Computed values

Compound, System, Functional, Remark, Result
silver (001)/TiSi-terminated pentatitanium trisilicide (0001) interface, -, r2SCAN+rVV10, -, reversible work per unit area to separate the interface into two free surfaces 2.17 J m-2; Wad (capped at 2γ_metal) 2.17 J m-2; equilibrium wetting angle θeq 47 deg; interfacial distance 2.16 angstrom
P2/c GdTaO4(001) on P212121 GeF2(100), -, r2SCAN+rVV10, -, work per unit area to separate the interface into two free surfaces 0.75 J m-2; shortest interfacial contact distance 1.83 angstrom; interface dipole (ID) -0.05 eV
P63/mmc Cd(10-10) on P63mc InN(11-20), -, r2SCAN+rVV10 with HSE06 band edges, this method failed a lab check: a barrier's change between two metals on one substrate, electron injection barrier -0.57 eV; hole injection barrier 1.25 eV
cubic lead selenide (100)/tetragonal Sr3Ti2O7 (001) stack, -, r2SCAN+rVV10 with HSE06 band edges, -, valence-band edge of PbSe above that of Sr3Ti2O7 1.59 eV
interface between rhodium and beryllium telluride (001), -, r2SCAN, -, interfacial energy σ 0.35 J m-2
tetragonal copper dialuminide (211)/orthorhombic Ba2ZnSb2 (011) junction, -, r2SCAN+rVV10, -, shortest interfacial contact distance 2.48 angstrom; interface dipole (ID) 0.63 eV
amorphous Sc0.7Y0.3O1.5 on 4H-SiC, -, r2SCAN with hybrid band edges, a learned potential made the glass, valence band offset (hole barrier) 2.25 eV
interface between ErZn12 and AlGaN2 (0001), -, r2SCAN with HSE06 band edges, this method failed its lab check; 4f levels left out, electron injection barrier 1.91 eV; hole injection barrier 2.27 eV
cubic chromium (100)/hexagonal cadmium bromide (0001) [4H polytype] junction, -, r2SCAN+rVV10, -, shortest interfacial contact distance 2.63 angstrom; interface dipole (ID) -0.43 eV
tantalum (110)/baddeleyite-structured hafnium oxide (−111) interface, -, r2SCAN+rVV10 with HSE06 band edges, -, electron injection barrier 1.75 eV
titanium (0001)/Al-terminated titanium aluminum carbide 312 (0001) interface, -, r2SCAN+rVV10, this method failed its lab check, reversible work per unit area to separate the interface into two free surfaces 3.66 J m-2; Wad (capped at 2γ_metal) 3.66 J m-2
antimony substituting for silicon at the Al(001)/Si(001) interface, 1.69×10¹⁴ per cm², r2SCAN, the contact is strongly strained; a lone dopant may differ; an idealized interface; this method failed its lab check, relative energy when substituting for Al in the bulk-like region of Al (main interface site = 0) 1.62 eV